Calculated properties

[r2SCAN+rVV10] film of Ge2ON2 (110) [Cmc2_1] on HfO2 (010) [Pbca]: interface separation energy = 2.66 J m-2, shortest distance across the interface = 1.77 Å, dipole potential step across the interface = -0.337 eV
[r2SCAN+rVV10] F-43m GaN(111)A on P63/mmc WSe2(0001): interface separation energy = 0.619 J m-2, shortest distance across the interface = 2.80 Å, dipole potential step across the interface = 0.254 eV
[r2SCAN+rVV10] film of LiBr (100) [Fm-3m] on GaN (11-20) [P6_3mc]: interface separation energy = 1.25 J m-2, shortest distance across the interface = 1.99 Å, dipole potential step across the interface = -0.808 eV
[r2SCAN+rVV10] film of CoSi (110) [P2_13] on GaSb (110) [F-43m] (remark: this method failed a lab check: work of separation): interface separation energy = 1.45 J m-2
[r2SCAN+rVV10] film of Nb (110) [Im-3m] on GeTe (11-20) [R3m] (remark: this method failed a lab check: work of separation): interface separation energy = 2.62 J m-2
[r2SCAN+rVV10] film of PtSe2 (0001) [P-3m1] on Al (111) [Fm-3m]: interface separation energy = 0.697 J m-2, shortest distance across the interface = 2.63 Å, contact potential difference Φ(PtSe2) − Φ(Al) = 0.835 eV
[r2SCAN+rVV10] film of Ti2GaC (0001) [P6_3/mmc] on Au (111) [Fm-3m]: interface separation energy = 4.27 J m-2, shortest distance across the interface = 2.65 Å, contact potential difference Φ(Ti2GaC) − Φ(Au) = -0.416 eV
[r2SCAN+rVV10] film of W2C (010) [Pbcn] on Y3GaO6 (110) [Cmc2_1] (remark: this method failed a lab check: work of separation): interface separation energy = 2.32 J m-2
[r2SCAN+rVV10] film of Bi2S3 (100) [Pnma] on SmSI (0001) [R-3m]: interface separation energy = 0.182 J m-2, shortest distance across the interface = 3.66 Å, dipole potential step across the interface = 0.156 eV
[r2SCAN+rVV10] film of Li (100) [Im-3m] on HfC (100) [Fm-3m]: interface separation energy = 1.57 J m-2, shortest distance across the interface = 2.04 Å, contact potential difference Φ(Li) − Φ(HfC) = -1.12 eV
[r2SCAN+rVV10] film of RbLuO2 (10-14) [R-3m] on NaF (100) [Fm-3m]: interface separation energy = 0.624 J m-2, shortest distance across the interface = 2.30 Å, dipole potential step across the interface = -0.236 eV
[r2SCAN+rVV10] film of Na (100) [Im-3m] on AuSn4 (010) [Ccce]: interface separation energy = 0.857 J m-2, shortest distance across the interface = 3.04 Å, contact potential difference Φ(Na) − Φ(AuSn4) = -1.65 eV
[r2SCAN+rVV10] Pm-3n Nb3Pt(100) on Cmcm HfSi2(010): interface separation energy = 4.92 J m-2, shortest distance across the interface = 2.49 Å, contact potential difference Φ(Nb3Pt) − Φ(HfSi2) = -0.694 eV
[r2SCAN+rVV10] film of AlB2 (10-11) [P6/mmm] on Sr2Nb2O7 (010) [Cmc2_1] (remark: this method failed a lab check: work of separation): interface separation energy = 1.35 J m-2
[r2SCAN+rVV10] Pm-3m RuAl(110) on P63/mmc V2AlC(0001), fit 2: interface separation energy = 5.39 J m-2, shortest distance across the interface = 2.28 Å, contact potential difference Φ(RuAl) − Φ(V2AlC) = -0.0459 eV
[r2SCAN+rVV10] film of ZnTe (110) [F-43m] on RbTmS2 (10-14) [R-3m]: interface separation energy = 0.409 J m-2, shortest distance across the interface = 2.38 Å, dipole potential step across the interface = 1.24 eV
[r2SCAN+rVV10] R-3m B13C2(01-12) on Fm-3m Cu(100), fit 3: interface separation energy = 3.40 J m-2, shortest distance across the interface = 1.95 Å, contact potential difference Φ(B13C2) − Φ(Cu) = 0.703 eV
[r2SCAN+rVV10] P42/mnm ZnF2(101) on P42/mnm SnO2(101), fit 3: interface separation energy = 2.58 J m-2, shortest distance across the interface = 1.96 Å, dipole potential step across the interface = -0.203 eV
[r2SCAN+rVV10] film of RuO2 (101) [P4_2/mnm] on MgB4 (001) [Pnma] (remark: this method failed a lab check: work of separation): interface separation energy = 3.81 J m-2
[r2SCAN+rVV10] Ga(010) on ZrO2(100) (polar orthorhombic hafnia structure) (remark: this method failed a lab check: a work of adhesion's change between two substrates): work of interfacial separation per unit area = 0.850 J m-2, metal–substrate work of adhesion Wa (not exceeding 2σ_metal) = 0.855 J m-2, angle of contact = 111 °
[r2SCAN+rVV10] film of PtTe (0001) [R-3m] on Ga2O3 (0001) [R-3c] (remark: this method failed a lab check: work of separation): interface separation energy = 0.509 J m-2
[r2SCAN+rVV10] P4/mmm Sr2Nb5O9(001) on Fm-3m Ir(100): interface separation energy = 2.77 J m-2, shortest distance across the interface = 2.52 Å, contact potential difference Φ(Sr2Nb5O9) − Φ(Ir) = -2.45 eV
[r2SCAN+rVV10] film of Nb (111) [Im-3m] on Nb5N6 (0001) [P6_3/mcm], lattice match 2: interface separation energy = 3.71 J m-2, shortest distance across the interface = 2.10 Å, contact potential difference Φ(Nb) − Φ(Nb5N6) = 0.148 eV
[r2SCAN+rVV10] film of Bi2O2Se (101) [I4/mmm] on InS (010) [Pnnm]: interface separation energy = 0.261 J m-2, shortest distance across the interface = 3.17 Å, dipole potential step across the interface = -0.519 eV